DFT-r2SCAN predicts that the (010) surface of SrGa2O4 in P21/c (ending in O over 2 O) has an energy of filled surface states above the top of the valence band of 1.12 eV and an isotropic surface stress f (tensile positive) of -0.7 N/m.

DFT-r2SCAN gives a (101)-oriented surface of As1 F1 O4 Ti1 in C2/c, no. 15 (terminated by 0.5 F (out of TiAsF), with O, O, TiAsF₀.₅ (out of TiAsF) and O beneath) an energy of filled surface states above the top of the valence band of 1.22 eV and an isotropic surface stress f (tensile positive) of 1.3 N/m.

r²SCAN+rVV10 predicts that the (201) surface of VMoO5 in P4/n (ending in O over O (out of VO2), VO (out of VO2) and O) has an energy of filled surface states above the top of the valence band of 0.26 eV and an isotropic surface stress f (tensile positive) of 0.7 N/m.

DFT-r2SCAN predicts that the (110) surface of BaAl4O7 in C2/c (ending in AlO over O) has an energy of filled surface states above the top of the valence band of 0.29 eV, an E_CBM − E_SS (lowest unoccupied surface state) of 0.51 eV and an isotropic surface stress f (tensile positive) of 0.5 N/m.

DFT-r2SCAN predicts that a (010)-oriented surface of Rb2 S4 Zn3 in Ibam, no. 72 (Zn-terminated, with 2 S beneath) has an energy of filled surface states above the top of the valence band of 0.32 eV and an isotropic surface stress f (tensile positive) of -0.2 N/m.

DFT-r2SCAN gives a (011)-oriented surface of Bi1 Ca1 O5 V1 in Pbca, no. 61 (O-terminated, with CaV beneath) an energy of filled surface states above the top of the valence band of 1.01 eV, an E_CBM − E_SS (lowest unoccupied surface state) of 0.57 eV and an isotropic surface stress f (tensile positive) of -0.4 N/m.

DFT-r2SCAN predicts that a (100)-oriented surface of O7 Ti1 V2 in Pa3̄, no. 205 (O-terminated, with V beneath) has an energy of filled surface states above the top of the valence band of 0.25 eV and an isotropic surface stress f (tensile positive) of 0.5 N/m.

DFT-r2SCAN predicts that the (110) surface of Li5NbO5 in C2/m (ending in half a plane of O over 2 Li) has an energy of filled surface states above the top of the valence band of 0.16 eV and an isotropic surface stress f (tensile positive) of 0.4 N/m.

DFT-r2SCAN predicts that a (310)-oriented surface of Cd2 Mg1 S3 in Cmc2₁, no. 36 (Cd2 Mg1 S3-terminated, with Cd2 Mg1 S3 beneath) has an energy of filled surface states above the top of the valence band of 0.25 eV and an isotropic surface stress f (tensile positive) of -0.1 N/m.

DFT-r2SCAN predicts that a (101)-oriented surface of Ga2 Ge1 O5 in Pnnm, no. 58 (O-terminated, with O and GaGe beneath) has an energy of filled surface states above the top of the valence band of 0.17 eV and an isotropic surface stress f (tensile positive) of 0.8 N/m.

DFT-r2SCAN gives a (101̄1)-oriented surface of In6 O12 Te1 in R3̄, no. 148 (InO₂-terminated, with In beneath) an energy of filled surface states above the top of the valence band of 0.83 eV and an isotropic surface stress f (tensile positive) of -0.9 N/m.

r²SCAN+rVV10 gives a (130)-oriented surface of C₁₀H₈N₆Se₂Zn in Cmce, no. 64 (H-terminated, with HSe, C₂H (out of C₄H₂N), N, C, C₂HN (out of C₄H₂N), H, N, Zn, N and HSe beneath) an energy of filled surface states above the top of the valence band of 0.58 eV and an isotropic surface stress f (tensile positive) of 0.1 N/m.

r²SCAN+U gives a (110)-oriented surface of La1 Mo1 O4 in Cmcm, no. 63 (terminated by 2 O, with Mo beneath) an energy of filled surface states above the top of the valence band of 0.46 eV and an isotropic surface stress f (tensile positive) of 1.3 N/m.

DFT-r2SCAN predicts that a (110)-oriented surface of Cs3 F6 Tb1 in Fm3̄m, no. 225 (terminated by 2 F, with Cs₃TbF₂ beneath) (remark: 4f levels left out) has an energy of filled surface states above the top of the valence band of 0.14 eV, an E_CBM − E_SS (lowest unoccupied surface state) of 0.23 eV and an isotropic surface stress f (tensile positive) of 0.2 N/m.

DFT-r2SCAN gives a (011̄2)-oriented surface of takedaite (tricalcium borate) (O-terminated, with Ca beneath) an energy of filled surface states above the top of the valence band of 0.32 eV, an E_CBM − E_SS (lowest unoccupied surface state) of 0.77 eV and an isotropic surface stress f (tensile positive) of 0.8 N/m.

DFT-r2SCAN predicts that the (10-10) surface of LaMg2ZnP3 in P63/mmc (ending in Mg2P (out of Mg2ZnP3) over ZnP2 (out of Mg2ZnP3) and 2 La) has an energy of filled surface states above the top of the valence band of 0.25 eV and an isotropic surface stress f (tensile positive) of 0.4 N/m.

DFT-r2SCAN predicts that the (001) surface of NaAlF4 in Cmcm (ending in half a plane of F over NaAlF) has an energy of filled surface states above the top of the valence band of 1.01 eV, an E_CBM − E_SS (lowest unoccupied surface state) of 0.38 eV and an isotropic surface stress f (tensile positive) of 0.3 N/m.

r²SCAN+U predicts that a (001)-oriented surface of F5 Fe1 Sr1 in P2₁/c, no. 14 (F-terminated, with F and F beneath) has an energy of filled surface states above the top of the valence band of 0.23 eV and an isotropic surface stress f (tensile positive) of 0.8 N/m.

DFT-r2SCAN gives a (110)-oriented surface of Ce4 Cl3 N1 S3 in Cmc2₁, no. 36 (S-terminated, with 2 Cl beneath) an energy of filled surface states above the top of the valence band of 0.22 eV and an isotropic surface stress f (tensile positive) of 0.5 N/m.

DFT-r2SCAN predicts that a (001)-oriented surface of zinc selenite in Pbca, no. 61 (O-terminated, with Zn beneath) has an energy of filled surface states above the top of the valence band of 0.23 eV, an E_CBM − E_SS (lowest unoccupied surface state) of 0.17 eV and an isotropic surface stress f (tensile positive) of -0.3 N/m.

DFT-r2SCAN gives a (101)-oriented surface of Cu2 O4 Sr1 in I4₁/a, no. 88 (terminated by half a plane of Cu, with Sr beneath) an energy of filled surface states above the top of the valence band of 0.65 eV and an isotropic surface stress f (tensile positive) of 0.6 N/m.

DFT-r2SCAN predicts that the (010) surface of NaAl5Ti2O12 in Pbam (ending in half a plane of NaAl over O) has an energy of filled surface states above the top of the valence band of 0.26 eV and an isotropic surface stress f (tensile positive) of -2.5 N/m.

r²SCAN+U predicts that a (010)-oriented surface of Ba1 Mn3 O14 P4 in P2₁/c, no. 14 (terminated by O (out of MnO₃), with PO, O, MnO₂ (out of MnO₃) and O beneath) has an energy of filled surface states above the top of the valence band of 0.56 eV and an isotropic surface stress f (tensile positive) of 0.2 N/m.

r²SCAN+U predicts that a (101̄0)-oriented surface of 6H-A phase of Ba₃NiSb₂O₉ (terminated by half a plane of Ba₂Ni₂, with O beneath) has an energy of filled surface states above the top of the valence band of 0.29 eV, an E_CBM − E_SS (lowest unoccupied surface state) of 0.50 eV and an isotropic surface stress f (tensile positive) of -0.5 N/m.